First-principles data

At the r2SCAN + spin-orbit coupling level, CaCu4P2 (P4_2/mnm, no. 136) (remark: The undoped crystal's own electrons and holes change the coefficient by 10 μV/K or more up to 10²¹ per cm³ at 300 K, up to 10²¹ at 600 K and up to 10²¹ at 900 K, and the second set's often at heavier doping and lower temperature too. Those values, of which some even have their sign reversed, hang on the overlap, and on giving electrons and holes the same relaxation time. r2SCAN can close a real gap) shows a undoped conductivity over relaxation time (a, 300 K) of 130 ×10¹⁸ per Ω m s, a undoped conductivity over relaxation time (a, 600 K) of 130 ×10¹⁸ per Ω m s, a undoped conductivity over relaxation time (a, 900 K) of 140 ×10¹⁸ per Ω m s, a undoped conductivity over relaxation time (c, 300 K) of 320 ×10¹⁸ per Ω m s, a undoped conductivity over relaxation time (c, 600 K) of 320 ×10¹⁸ per Ω m s and a undoped conductivity over relaxation time (c, 900 K) of 320 ×10¹⁸ per Ω m s.
According to HSE06 + spin-orbit coupling, AgScSe2 (P-3m1) has a undoped Seebeck coefficient with scattering by density of states (900 K) of 697 μV/K.
At the r2SCAN+rVV10 level, 4H-NbSe2 (P-6m2) shows a highest phonon frequency of 309 cm-1, a mean phonon frequency of 169 cm-1, a Debye temperature of the mean phonon frequency of 325 K, a widest phonon gap of 0 cm-1, a zero point energy of 31.5 meV/atom and an isochoric specific heat at 298 K of 0.281 J/(g K). When NbSe2 (P63/mmc) is measured, the Debye temperature is 210 K.
According to r2SCAN + spin-orbit coupling, D022 niobium trialuminide (remark: The undoped crystal's own electrons and holes change the coefficient by 10 μV/K or more up to 10²¹ per cm³ at 300 K, up to 10²¹ at 600 K and up to 10²¹ at 900 K, and the second set's often at heavier doping and lower temperature too. Those values hang on the overlap, and on giving electrons and holes the same relaxation time. HSE06 gives these bands no gap) has a undoped carriers of each sign (300 K) of 3.4e+20 per cm³, a undoped carriers of each sign (600 K) of 4.1e+20 per cm³ and a undoped carriers of each sign (900 K) of 4.9e+20 per cm³.